{"compound": "tetragonal CsPbCl2Br", "space_group": "P4/mbm", "method": "PBEsol", "hole conductivity effective mass (directional harmonic mean) [mₑ]": 0.235, "GH [GPa]": 9.17, "polycrystalline Young's modulus (Hill) [GPa]": 24.16, "elastic modulus C11 [GPa]": 29.82, "elastic modulus C12 [GPa]": 17.87}
{"compound": "monoclinic HfZrMo4O16", "space_group": "C2/m", "method": "SG4", "hole conductivity effective mass (directional harmonic mean) [mₑ]": 2.190}